First-principles data

amorphous HfO2 with 6.7 OH per 100 Å² of surface, reaction [C6H5N]H* + Hf(NEtMe)4 → [C6H5N]Hf(NEtMe)3* + HNEtMe (Hf(NEtMe)4 = tetrakis(ethylmethylamido)hafnium) at a full inhibitor layer of aniline (bound by aniline + OH* → C6H6N* + H2O; 4.2 per nm²), less one molecule per cell,, 1.19 nm² cell, gas at 10 Pa by transition-state theory on ωB97M-V//r2SCAN+rVV10 (remark: not checked against measurements; crowded by its periodic images; one patch of a glass that a learned potential made; with estimated vibrations) => Arrhenius parameter Ea for the rate constant from the adsorbed state at 250 °C 1.15 eV, log10 k_fwd (k_fwd in s⁻¹, adsorbed reactant) at 250 °C 1.9
diamond cubic silicon [Fd-3m] by r2SCAN + 3- and 4-phonon and isotope scattering (remark: not checked against measurements) => mean inverse phonon lifetime at 1 THz and 300 K 1.0 ns⁻¹, mean inverse phonon lifetime at 1.5 THz and 300 K 2.7 ns⁻¹, mean inverse phonon lifetime at 2 THz and 300 K 5.5 ns⁻¹, mean inverse phonon lifetime at 3 THz and 300 K 14 ns⁻¹, mean inverse phonon lifetime at 4 THz and 300 K 41 ns⁻¹, mean inverse phonon lifetime at 6 THz and 300 K 53 ns⁻¹
gas-phase reaction GaH2(iPr) → GaH2 + iPr by CCSD(T)//PBE0-D3(BJ) (remark: not checked against measurements) => enthalpy of bond dissociation at 298 K 284.8 kJ mol⁻¹
Cu grown pseudomorphically on the clean ZrN(100) surface by rev-vdW-DF2 (remark: the same calculation in r2SCAN+rVV10 missed its lab check on wetting) => energy per atom to add ML 1, referenced to strain-free bulk metal (negative if wetting) 0.99 eV, layer-resolved formation energy per atom, ML 2, relative to unstrained bulk metal -0.43 eV, layer-resolved formation energy per atom, ML 3, relative to unstrained bulk metal 0.25 eV, surface energy change Δγ at 1 ML, with the film metal referenced to its bulk 1.52 J m⁻², −E_ads per atom for the first monolayer, relative to free atoms (positive = bound) 2.61 eV